DFT results

1. orthorhombic Hg2SeTe in I2_12_12_1: DFT-r2SCAN E − E(P-4m2 order, 33% unlike pairs) -1.992 meV/atom